[HSE06 on r2SCAN geometries] amorphous In-Ga-Zn-O (In:Ga:Zn = 2:3:1), O atom (bonded to 1 In and 3 Ga; 3.05 Å from the defect) at interstitial H (charge +1; as a hydroxyl; nearest metals Ga at 2.5 Å, In at 2.6 Å, Ga at 2.7 Å, In at 2.9 Å and Ga at 2.9 Å) (remark: such values missed their lab check; a learned potential made the glass): electric quadrupole coupling constant C_Q of the O-17 nucleus = 4.78 MHz
[HSE06 on r2SCAN geometries] amorphous ternary oxide containing gallium and zinc in a mole ratio of 2 to 1, O atom (bonded to 2 Ga and 2 Zn; 2.21 Å from the defect) at an O vacancy (charge +2; the missing O was bonded to 2 Ga and 2 Zn; nearest metals Ga at 2.1 Å, Ga at 2.3 Å, Zn at 2.4 Å, Zn at 2.7 Å and Ga at 3.6 Å) (remark: such values missed their lab check; a learned potential made the glass): electric quadrupole coupling constant C_Q of the O-17 nucleus = -3.84 MHz
[r²SCAN] amorphous ternary oxide containing indium and gallium in a mole ratio of 1 to 2, O atom (bonded to 1 In and 2 Ga; 3.21 Å from the defect) at interstitial H (charge +1; as a hydroxyl; nearest metals Ga at 2.5 Å, In at 2.6 Å, Ga at 2.6 Å, In at 2.7 Å and In at 2.9 Å) (remark: such values missed their lab check; a learned potential made the glass): electric quadrupole coupling constant C_Q of the O-17 nucleus = 6.17 MHz, electric-field-gradient (EFG) asymmetry η = 0.10
[r2SCAN with semicore states] amorphous In-Zn oxide (In:Zn = 2:1), O atom (bonded to 2 In and 2 Zn at 1.93 to 2.19 Å), defect-free, quenched sample 5 (remark: such values missed their lab check; a learned potential made the glass): electric quadrupole coupling constant C_Q of the O-17 nucleus = -1.84 MHz
[HSE06 on r2SCAN geometries] amorphous ternary oxide containing indium and gallium in a mole ratio of 1 to 1, O atom (bonded to 1 In and 2 Ga; 3.49 Å from the defect) at interstitial H (charge +1; as a hydroxyl; nearest metals Ga at 2.5 Å, In at 2.7 Å, In at 2.7 Å, Ga at 2.8 Å and In at 3.1 Å) (remark: such values missed their lab check; a learned potential made the glass): electric quadrupole coupling constant C_Q of the O-17 nucleus = 4.91 MHz
[LAK on r2SCAN geometries] amorphous In-Ga-Zn-O (In:Ga:Zn = 4:1:1), O atom (bonded to 3 In and 1 Zn; 3.58 Å from the defect) at an O vacancy (charge +2; the missing O was bonded to 2 In and 1 Ga; nearest metals In at 2.5 Å, Ga at 2.6 Å, In at 2.6 Å, In at 3.2 Å and In at 3.5 Å) (remark: such values missed their lab check; a learned potential made the glass; the sign means little, as η is near 1): electric quadrupole coupling constant C_Q of the O-17 nucleus = -0.65 MHz
[LAK on r2SCAN geometries] amorphous In-Ga-Zn oxide (In:Ga:Zn = 2:1:1), O atom (bonded to 3 In and 1 Zn; 3.05 Å from the defect) at an O vacancy (charge 0; the missing O was bonded to 1 In and 2 Ga; nearest metals Ga at 1.1 Å, Ga at 1.7 Å, In at 2.6 Å, In at 3.0 Å and Zn at 3.3 Å) (remark: such values missed their lab check; a learned potential made the glass; the sign means little, as η is near 1): electric quadrupole coupling constant C_Q of the O-17 nucleus = 1.16 MHz
[LAK on r2SCAN geometries] amorphous ternary oxide containing indium and zinc in a mole ratio of 1 to 3, O atom (bonded to 4 Zn; 2.41 Å from the defect) at interstitial H (charge +1; as a hydroxyl; nearest metals Zn at 2.4 Å, Zn at 2.4 Å, Zn at 2.6 Å, Zn at 2.6 Å and In at 2.6 Å) (remark: such values missed their lab check; a learned potential made the glass): electric quadrupole coupling constant C_Q of the O-17 nucleus = -1.77 MHz
[LAK on r2SCAN geometries] amorphous In-Zn oxide (In:Zn = 1:1), O atom (bonded to 3 In and 1 Zn at 2.02 to 2.39 Å), defect-free, quenched sample 7 (remark: such values missed their lab check; a learned potential made the glass): electric quadrupole coupling constant C_Q of the O-17 nucleus = -2.30 MHz
[r²SCAN] amorphous ternary oxide containing indium and gallium in a mole ratio of 3 to 1, O atom (bonded to 3 In; to 4 In without the defect; 3.29 Å from the defect) at interstitial H (charge -1; as H on metal; nearest metals Ga at 1.6 Å, In at 2.4 Å, In at 3.1 Å, In at 3.3 Å and Ga at 3.6 Å) (remark: such values missed their lab check; a learned potential made the glass; usually not the lowest form at this charge; includes a lasting rearrangement of the glass): electric quadrupole coupling constant C_Q of the O-17 nucleus = 1.83 MHz, electric-field-gradient (EFG) asymmetry η = 0.70
[r²SCAN] amorphous In-Ga-Zn-O (In:Ga:Zn = 2:1:2), O atom (bonded to 2 Ga and 2 Zn; 3.55 Å from the defect) at an O vacancy holding one H (charge -1; as H on metal; the missing O was bonded to 1 In, 1 Ga and 1 Zn; nearest metals Ga at 1.8 Å, Zn at 1.9 Å, Zn at 2.5 Å, In at 2.7 Å and Ga at 3.6 Å) (remark: such values missed their lab check; a learned potential made the glass; it may ionize in a larger cell; metals trap two of the electrons, and in HSE06 such forms are almost never as stable as charge +1; the sign means little, as η is near 1): electric quadrupole coupling constant C_Q of the O-17 nucleus = 2.39 MHz, electric-field-gradient (EFG) asymmetry η = 0.97
[LAK on r2SCAN geometries] amorphous In-Zn oxide (In:Zn = 1:5), O atom (bonded to 1 In and 3 Zn; 3.01 Å from the defect) at an O vacancy holding two H (charge +2; as one H on metal and a hydroxyl; the missing O was bonded to 2 In and 2 Zn; nearest metals Zn at 1.9 Å, Zn at 1.9 Å, In at 2.6 Å, In at 2.9 Å and Zn at 3.3 Å) (remark: such values missed their lab check; a learned potential made the glass): electric quadrupole coupling constant C_Q of the O-17 nucleus = -2.74 MHz
[LAK on r2SCAN geometries] amorphous ternary oxide containing indium and gallium in a mole ratio of 1 to 5, O atom (bonded to 1 In and 2 Ga at 1.85 to 2.19 Å), non-defective cell, melt-quench realization 5 (remark: such values missed their lab check; a learned potential made the glass): electric quadrupole coupling constant C_Q of the O-17 nucleus = 5.35 MHz
[r²SCAN] amorphous ternary oxide containing gallium and zinc in a mole ratio of 1 to 2, O atom (bonded to 1 Ga and 2 Zn; to 1 Ga and 3 Zn without the defect; 3.66 Å from the defect) at interstitial H (charge -1; as H on metal; nearest metals Zn at 1.7 Å, Zn at 1.7 Å, Zn at 2.6 Å, Ga at 2.7 Å and Zn at 2.7 Å) (remark: such values missed their lab check; a learned potential made the glass; usually not the lowest form at this charge): electric quadrupole coupling constant C_Q of the O-17 nucleus = 2.82 MHz, electric-field-gradient (EFG) asymmetry η = 0.76
[HSE06 on r2SCAN geometries] amorphous In-Ga-Zn-O (In:Ga:Zn = 10:1:1), O atom (bonded to 4 In; 3.61 Å from the defect) at an O vacancy with one H 3.1 Å away (charge -1; as H on metal; the missing O was bonded to 4 In; the metals nearest to the vacant site are In at 1.7 Å, In at 1.9 Å, In at 2.2 Å, In at 3.1 Å and In at 3.7 Å) (remark: such values missed their lab check; a learned potential made the glass; it may ionize in a larger cell; metals trap two of the electrons, and in HSE06 such forms are almost never as stable as charge +1): electric quadrupole coupling constant C_Q of the O-17 nucleus = -0.87 MHz
[HSE06 on r2SCAN geometries] amorphous ternary oxide containing gallium and zinc in a mole ratio of 1 to 1, O atom (bonded to 1 Ga and 3 Zn; 3.24 Å from the defect) at an O vacancy with one H 2.2 Å away (charge -1; as H on metal; the missing O was bonded to 1 Ga and 3 Zn; the metals nearest to the vacant site are Zn at 1.5 Å, Zn at 1.9 Å, Zn at 2.1 Å, Ga at 2.3 Å and Ga at 3.4 Å) (remark: such values missed their lab check; a learned potential made the glass; the structure isn't a minimum in HSE06; metals trap two of the electrons): electric quadrupole coupling constant C_Q of the O-17 nucleus = -3.72 MHz
[r²SCAN] amorphous ternary oxide containing indium and zinc in a mole ratio of 1 to 2, O atom (bonded to 1 In and 3 Zn; 3.13 Å from the defect) at an O vacancy (charge 0; the missing O was bonded to 1 In and 2 Zn; nearest metals Zn at 1.6 Å, Zn at 1.6 Å, In at 1.9 Å, Zn at 3.3 Å and Zn at 3.4 Å) (remark: such values missed their lab check; a learned potential made the glass; the sign means little, as η is near 1): electric quadrupole coupling constant C_Q of the O-17 nucleus = -3.08 MHz, electric-field-gradient (EFG) asymmetry η = 0.93
[LAK on r2SCAN geometries] amorphous In-Ga-Zn oxide (In:Ga:Zn = 1:1:4), O atom (bonded to 1 Ga and 3 Zn at 1.90 to 2.10 Å), defect-free, quenched sample 6 (remark: such values missed their lab check; a learned potential made the glass): electric quadrupole coupling constant C_Q of the O-17 nucleus = -1.94 MHz
[LAK on r2SCAN geometries] amorphous In-Ga-Zn-O (In:Ga:Zn = 3:2:1), O atom (bonded to 2 In and 1 Ga at 1.91 to 2.09 Å), non-defective cell, melt-quench realization 6 (remark: such values missed their lab check; a learned potential made the glass): electric quadrupole coupling constant C_Q of the O-17 nucleus = 5.30 MHz
[LAK on r2SCAN geometries] amorphous In-Ga-Zn oxide (In:Ga:Zn = 1:4:1), O atom (bonded to 1 In and 2 Ga; 3.45 Å from the defect) at an O vacancy holding one H (charge +1; as H on metal; the missing O was bonded to 1 In, 2 Ga and 1 Zn; nearest metals Ga at 1.8 Å, Zn at 2.1 Å, Ga at 2.3 Å, In at 2.4 Å and Ga at 3.5 Å) (remark: such values missed their lab check; a learned potential made the glass): electric quadrupole coupling constant C_Q of the O-17 nucleus = 4.86 MHz
[HSE06 on r2SCAN geometries] amorphous In-Ga-Zn-O (In:Ga:Zn = 3:1:1), O atom (bonded to 2 In and 1 Ga; 3.29 Å from the defect) at interstitial H (charge -1; as H on metal; nearest metals Zn at 1.6 Å, In at 2.0 Å, In at 2.7 Å, Ga at 3.1 Å and In at 3.4 Å) (remark: such values missed their lab check; a learned potential made the glass; usually not the lowest form at this charge): electric quadrupole coupling constant C_Q of the O-17 nucleus = 5.78 MHz
[LAK on r2SCAN geometries] amorphous In-Ga-Zn-O (In:Ga:Zn = 1:1:2), O atom (bonded to 4 Zn; 2.64 Å from the defect) at an O vacancy (charge +2; the missing O was bonded to 4 Zn; nearest metals Zn at 1.9 Å, Zn at 2.2 Å, Zn at 2.4 Å, Zn at 2.7 Å and Zn at 2.9 Å) (remark: such values missed their lab check; a learned potential made the glass): electric quadrupole coupling constant C_Q of the O-17 nucleus = -1.83 MHz
[LAK on r2SCAN geometries] amorphous ternary oxide containing gallium and zinc in a mole ratio of 5 to 1, O atom (bonded to 2 Ga and 1 Zn; 3.28 Å from the defect) at interstitial H (charge +1; as a hydroxyl; nearest metals Ga at 2.4 Å, Zn at 2.5 Å, Zn at 2.5 Å, Ga at 2.6 Å and Ga at 2.8 Å) (remark: such values missed their lab check; a learned potential made the glass; the sign means little, as η is near 1): electric quadrupole coupling constant C_Q of the O-17 nucleus = -3.45 MHz
[LAK on r2SCAN geometries] amorphous In-Ga-Zn-O (In:Ga:Zn = 2:1:3), O atom (bonded to 1 In, 1 Ga and 2 Zn at 1.85 to 2.33 Å), non-defective cell, melt-quench realization 4 (remark: such values missed their lab check; a learned potential made the glass): electric quadrupole coupling constant C_Q of the O-17 nucleus = 2.04 MHz